Within r²SCAN, Ta_Zn-doped Zn₂SnO₄ (P₄₁₂₂) at 6.25% site fraction, 1.5×10²¹ Ta/cm³ (neutral charge state, periodic dopant images, 6 O nearest neighbours, cell held at the pristine r2SCAN lattice, site symmetry 1) (remark: not checked against measurements) is found to have an average Ta nearest-neighbor distance of 2.107 angstrom, a shortest Ta nearest-neighbor distance of 1.908 angstrom, a largest distance from Ta to a nearest neighbor of 2.321 angstrom, a deviation of the tantalum position from the ideal site of 0.25 angstrom, a magnetic moment per dopant atom of 0.74 Bohr magnetons and an average nearest-neighbor distance of the replaced atom in the undoped crystal of 2.123 angstrom.